Computed values

r2SCAN gives Be$_{\mathrm{Ga}}$-V$_{\mathrm{Ga}}$ in GaN (spin magnetic moments of 2 and 1 μB in charge states +2 and +1, respectively) (remark: the same atoms are lower as another defect; from an extrapolated curve; such values missed their lab check) a relaxation energy in charge state +2, from the equilibrium geometry of charge state +1 of 0.58 eV and a Huang–Rhys S of the final charge state +2 after a vertical transition at the geometry of charge state +1 of 15.